Calculated properties

| formula | space group | system | functional | remark | result |
|---|---|---|---|---|---|
| wurtzite ZnO | P63mc, no. 186 | substitutional Ga on the Zn site paired with substitutional Ag on the Zn site, charge +1, spin 1/2, about C1 symmetry, nucleus: Ga with 4 O at 1.83 to 1.87 Å, part of the defect, 3.53 Å from the atom with the most spin | hybrid DFT (HSE06) | the isotropic part lacks core polarization | ⁶⁹Ga principal hyperfine coupling constant (smallest in magnitude) -0.35 MHz; ⁶⁹Ga principal hyperfine coupling constant (second largest in magnitude) -1.08 MHz; ⁶⁹Ga A-tensor eigenvalue of largest magnitude -1.27 MHz |
| reaction Ru(chd)(CO)3* → Ru(cyclo[CH2CHCHCHCHCH])(CO)3* + H* on Al-terminated RuAl(100) precovered with 6.2 CH3 per nm² | - | 1.61 nm² cell, chd: 1,3-cyclohexadiene | harmonic transition-state theory on RPBE//rev-vdW-DF2 | the barrier may be too high, as the path starts above the reactants' lowest state; may be too fast, as any rise to the separated fragments isn't counted | common logarithm of the reaction probability per surface collision from the gas phase at 300 °C, layer blocking not included -49.9 |
| a-InGaZnO (In:Ga:Zn = 3:2:1) | - | O atom (bonded to 2 In and 1 Ga; 3.15 Å from the defect) at interstitial H (charge -1; as H on metal; nearest metals In at 1.8 Å, Zn at 2.1 Å, Ga at 2.7 Å, Zn at 3.1 Å and Ga at 3.5 Å) | LAK on r2SCAN geometries | such values missed their lab check; a learned potential made the glass; usually not the lowest form at this charge | ¹⁷O quadrupole coupling C_Q (eQV_zz/h) 5.34 MHz |
| the transition state of the gas-phase oxidative addition RhH(PF3)3 + Si2H6 → RhH(SiH3)2(PF3)3 | - | singlet path | ωB97X-D3(BJ) | - | absolute frequency of the imaginary mode 112 cm-1; Hirshfeld partial charge summed over the first reactant's atoms 0.06 e |
| SiH2CH3/NiSi(111) adsorption system (Ni/Si-terminated, 8.6 CO/nm² preadsorbed) | - | surface cell area 1.16 nm² | rev-vdW-DF2 | this method missed its lab check on clean surfaces; the surface itself rearranges; the layer rearranges into a higher form than its reference, and a lower one may exist | reaction energy to form it from the gases CH4, SiH4 and H2 0.01 eV; adsorption energy difference from the bare surface (positive if weaker) 0.73 eV |
| TaN | P-6m2, no. 187 | freestanding 1.3-nm-thick (0001)-oriented thin film, 9 atomic layers thick, Ta-terminated top and bottom, top side covered with 6.7 ordered Cl adatoms per nm², current in the [1-100] direction at 300 K | DFT (r2SCAN) | not checked against measurements; a slightly lower magnetic state may exist; the adsorbed atoms are so close that they probably repel and overlap | ballistic conductance per unit width at E − EF = -0.2 eV 7.19 G₀/nm; ballistic conductance per unit width at E − EF = -0.1 eV 6.08 G₀/nm; ballistic conductance per unit width at E − EF = +0.1 eV 3.78 G₀/nm; ballistic conductance per unit width at E − EF = +0.2 eV 3.22 G₀/nm |
| hydroxylated monoclinic HfO2(-111) with terminal and bridging OH densities of 2.3 and 2.3 nm⁻² respectively | - | band of the twist of CH2 bonded to two C (mixed with the rock of CH3 bonded to C; one mode per cell) at the reacting site after the step O-H* + Ru(EtCp)(dmpd) → O-Ru(EtCp)* + Hdmpd (dmpd = 2,4-dimethylpentadienyl), cell area 1.3 nm² | r2SCAN+rVV10 | such values missed their lab check in r2SCAN+rVV10; the product may have lower forms | harmonic normal-mode frequency 1293 cm-1; harmonic frequency with H replaced by D 987 cm-1 |
| α-cristobalite SiO2(101) with a single-silanol surface concentration of 4.9 × 10¹⁴ cm⁻² | - | reaction Ga-O-H* + GaMe3 → Ga-O-GaMe2* + CH4 (next cycle's ligand exchange; following O-H* + GaMe3 → O-GaMe2* + CH4 and then O-GaMe2* + H2O → O-GaMe(OH)* + CH4 and then O-GaMe(OH)* + H2O → O-Ga(OH)2* + CH4; the grafted Ga is bonded to one O and one OH of the surface), 1.63 nm² supercell | RPBE//r2SCAN+rVV10 | not checked against measurements; the starting surface has a lower form | E_ads before reaction (negative = bound) -0.14 eV; net energy change from isolated reactants to isolated products -0.85 eV; net energy change from isolated reactants to isolated products at the most favorable site examined -0.75 eV; reaction energy from isolated reactants to adsorbed products (before desorption) -0.77 eV; volatile by-product desorption energy -0.07 eV |
| Ta at the Σ3 (112) coherent twin (symmetric tilt about [1-10]) in bcc W | - | substitutional at W site, 2.71 solute atoms/nm² | PBEsol + spin-orbit coupling + Landauer transport | the same calculation in r2SCAN missed its lab check on pure metals' clean boundaries; the solute hardly binds there; the solute's site lies off the boundary plane; may not be converged | ΔRA relative to the clean boundary 0.090 fΩ m²; RA 1.28 fΩ m²; mean reflection coefficient for electrons 50.1 %; area-normalized Landauer conductance 0.3902 ×10¹⁵ S/m² |
| cyclo[C(CH3)CH2CH2CH2CH2]* on Ir(100) | - | - | rev-vdW-DF2 | - | net Bader charge of the adsorbate 0.05 e; work function shift on adsorption at 1 adsorbate per 1.19 nm² -0.96 eV; highest adsorbate normal-mode frequency (harmonic approximation) 3003 cm-1 |
| Nb adatom on a free-standing 1H-WSe2 monolayer with a nearest-neighbour Se divacancy in the top layer | - | transition state for permeation through the layer | r2SCAN+rVV10 | the top is a crossing of two electronic states | Δz from the sheet mid-plane (positive upward) -2.50 Å; net Bader charge of Nb 1.12 e; nearest-neighbor Nb–Se distance 2.40 Å; nearest-neighbor Nb–W distance 2.56 Å; sheet deformation energy 2.93 eV |
| gaseous Pt(OH)(acac) | - | name: (acetylacetonato)(hydroxo)platinum | G0W0@ωB97X-D3(BJ)//ωB97X-D3(BJ) | not checked against measurements | binding energy of the occupied level numbered 1 from the HOMO, degenerate sets counted once 8.3 eV; binding energy of the occupied level numbered 2 from the HOMO, degenerate sets counted once 8.7 eV; binding energy of the occupied level numbered 3 from the HOMO, degenerate sets counted once 9.1 eV; binding energy of the occupied level numbered 4 from the HOMO, degenerate sets counted once 9.9 eV; binding energy of the occupied level numbered 5 from the HOMO, degenerate sets counted once 10.6 eV; binding energy of the occupied level numbered 6 from the HOMO, degenerate sets counted once 11.3 eV |
| amorphous In-Ga-O with In:Ga = 1:2 | - | O atom (bonded to 2 In and 1 Ga at 1.91 to 2.15 Å) (the higher in coupling of 2 such), undefected host, quenched structure no. 3 | HSE06 on r2SCAN geometries | such values missed their lab check; a learned potential made the glass | ¹⁷O quadrupole coupling C_Q (eQV_zz/h) 4.84 MHz |
| amorphous In-Zn oxide (In:Zn = 1:1) | - | Zn atom (bonded to 4 O; 3.65 Å from the defect) at an O vacancy (charge 0; the missing O was bonded to 4 In; nearest metals In at 1.4 Å, In at 2.0 Å, In at 2.4 Å, In at 2.5 Å and Zn at 3.3 Å) | DFT (r2SCAN) | not checked against measurements; a learned potential made the glass; with the core hole its sign may differ | initial-state ΔBE(Zn 1s) vs. the Zn mean in the defect-free film 0.42 eV; Zn 1s BE shift (initial state only, same atom, defective minus pristine) 0.08 eV |
| molybdenite (MoS2) | P63/mmc, no. 194 | substitutional C on the S site, 2H polytype, at the measured lattice, charge -1, C3v symmetry, local vibrational mode: the highest of 2, 2-fold degenerate | DFT (r2SCAN) | - | mode frequency (harmonic) 590 cm-1; harmonic frequency from the reduced set of displacements used to compare functionals 594 cm-1; harmonic LVM frequency (defect carbon as ¹³C instead of ¹²C) 569 cm-1 |
| Sb atom dissolved interstitially in amorphous TiN | - | initial guess: largest voids, structure relaxed, mean across sites | DFT (r2SCAN) | this method missed its lab check; a learned potential made the glass; other atoms move most in some hops; some hops don't start from their lowest state; the glass settled further at some sites; single hops understate the barrier to diffusion | minimum migration energy for one hop 1.90 eV |
| ordered Mg0.75Cd0.25Te | P-43m, no. 215 | substitutional Ir on the Cd site, atomically ordered alloy | r2SCAN+rVV10 | - | nearest-neighbor Ir-Te distance (charge state 0) 2.67 Å; Ir displacement from the ideal lattice site, charge state 0 0.01 Å; nearest-neighbor Ir-Te distance (charge state -1) 2.64 Å; Ir displacement from the ideal lattice site, charge state -1 0.31 Å |
| ordered Ga0.25Al0.75P | P-43m, no. 215 | Pd at an interstitial site, ordered alloy, chemical potentials referenced to the elemental phases | r2SCAN with HSE06 band edges | a lower state may be missing; not checked against measurements | defect formation energy at mid-gap 0.87 eV; lowest-formation-energy charge state at midgap 0.00 e |
| polar orthorhombic (Pca21) ZrO2 with Y on 3.12% of the cation sites, Gd on 3.12% of the cation sites and compensating vacancies on 1.56% of the O sites | - | stress-free, one quasi-random Zr30YGdO63 cell, single domain, axis 1 the long one and 3 along the polarization as counted from fluorite | r2SCAN+rVV10 | not checked against measurements | stress-form piezoelectric constant (e33) -1.59 C/m2; stress-form piezoelectric constant (e31) -1.33 C/m2; stress-form piezoelectric constant (e32) -1.84 C/m2; stress-form piezoelectric constant (e15) -0.19 C/m2; stress-form piezoelectric constant (e24) 0.69 C/m2 |
| capacitor stack at 0 V (film: wurtzite Al0.86B0.14N (0001), both electrodes: Mo-terminated MoN (0001)) | - | 8 cation planes thick, ordered alloy with zigzag chains of the rarer cation, NiAs-type MoN strained to fit the film, single domain | PBEsol with a finer k-mesh on r2SCAN+rVV10 geometries | the same calculation in HSE06 missed its lab check; the electrode is strained by up to 6.4%; an interface reacted | electron Schottky barrier height with polarization pointing away from the interface 1.97 eV; electron barrier height for polarization directed toward the interface 2.16 eV; hole Schottky barrier height with polarization pointing away from the interface 2.45 eV; depth of the valence-band maximum below the electrode Fermi level (P toward the interface) 2.26 eV |
| amorphous SiO2 with a monoclinic HfO2(001) overlayer | - | Hf atom (bonded to 6 O at 2.05 to 2.30 Å; 2.1 Å from the defect's centre; 4.1 Å into the monoclinic HfO2 from the interface) at an O vacancy (charge 0; 5.9 Å into the monoclinic HfO2 from the interface) in a stack | PBEsol ΔSCF on HSE06 geometries | atoms' shifts narrowly missed their lab check; one small model of the interface; the frozen core made Hf's shifts 21% too large in test molecules | Hf 4f XPS chemical shift from the mean line inside the monoclinic HfO2 layer of the defect-free stack -0.63 eV; Hf 4f binding-energy shift excluding final-state screening, referenced to the average inside monoclinic HfO2 without the defect -0.27 eV; total minus initial-state Hf 4f binding-energy shift, both referenced to the average inside monoclinic HfO2 without the defect -0.36 eV |
| MgO | Fm-3m, no. 225 | vacancy on the Mg sublattice paired with substitutional Li on the Mg site, charge -1, spin 1, about C2v symmetry, nucleus: O with 5 Mg at 2.02 to 2.07 Å, 3.06 Å from the atom with the most spin, mean of 2 alike | hybrid DFT (HSE06) | - | integrated p spin density inside the atomic PAW sphere 0.056 electrons |
| an extra Sc atom in hydrogenated amorphous silicon carbide (SiC:H) with 42% H | - | charge +1, Fermi level at mid-gap, mean over cells' lowest sites | HSE06 on r2SCAN geometries | not checked against measurements; the glass is a bond-switching model; the glass settled further in some cells | E_sol (ref. free Sc atom) -3.09 eV |
| abstraction reaction Al(CH3)3 + O → Al(CH2)(CH3)2 + OH in the gas phase | - | - | ωB97X-D3(BJ) | - | length of the reacting C–H bond in the first reactant 1.10 Å; Mayer bond order in reactant 1 of the C–H bond involved in the reaction 0.94; Hirshfeld partial charge on the Al atom of the first reactant 0.59 e; C Hirshfeld charge (reaction site, first reactant) -0.32 e |